At the DFT-PBEsol level, ordered W0.5Mo0.5P1.5As0.5 (Cm) shows a N(E) within ~0.2 eV of EF of 0.176 states/eV per atom.